Simulation summary

Compound & Space group & System & Method & Remark & Result & measured \\
\hline
Sb$_2$CoNiO$_6$ & #99 & - & DFT-PBE & - & total magnetic moment per atom 0.12 μB per atom & - \\
ordered Cs$_{0.5}$K$_{0.5}$Br & #164 & +1.5% (0001) biaxial strain, out-of-plane dimension fixed & PET-OMat-S (machine-learned potential) & without LO-TO splitting & ω$_{max}$(Γ) 111 cm⁻¹ & - \\
MnZrSiO$_5$ & #2 & - & PBE+U & - & total magnetic moment per atom 0.00 μB per atom & - \\
LuAgNb$_4$O$_{12}$ & #2 & - & DFT-PBEsol & - & atomic volume 17.3 A^3/atom & - \\
antimony sulfobromide (SbSBr) & #62 & +2% biaxial strain parallel to (010) & PBE+D3 & - & average electron effective mass 0.37 m_0 & - \\
As2Te2S & R3m & - & r2SCAN+rVV10 & - & enthalpy of formation 0.01 eV atom⁻¹ & - \\
ordered Ga$_{0.75}$Al$_{0.25}$N & #6 & - & GW (G0W0@PBE) & - & computed band gap 3.41 eV & Ga0.75Al0.25N (alloy, amorphous): optical gap 4.1 eV (film, from transmission cutoff near 300 nm, UV-visible transmission) \\
WMoO6 & P21/m & +1% biaxial strain in the (001) plane & PBE0@PBE & - & computed E$_g$^dir 4.386 eV & - \\
CaSrHf2O6 & Amm2 & - & DFT-PBE & - & average electron effective mass 0.78 m_0 & - \\
ordered CoHg$_{0.5}$Cd$_{0.5}$ & #225 & - & DFT-PBE & not the ground state & theoretical density 11.45 g/cm^3; mean distance to the closest neighbouring atom 2.727 Å; a-axis lattice constant 6.298 Å; mean bond length between the Co site and its 8 nearest neighbours 2.727 Å & - \\
PtPd$_2$ & #63 & - & DFT-PBEsol & - & atomic volume 14.7 A^3/atom & - \\
Ti$_3$CN$_2$ & #71 & +2.4% (010) biaxial strain, out-of-plane dimension fixed & DFT-r2SCAN & - & computed band gap 0.00 eV & - \\